First-principles data

When hexagonal LaHICl (space group P6₃mc) is calculated with r²SCAN+SOC, the spin-orbit-induced spin splitting in the conduction band is 6 meV and the spin-splitting coefficient α for conduction electrons is 0.13 eV Å.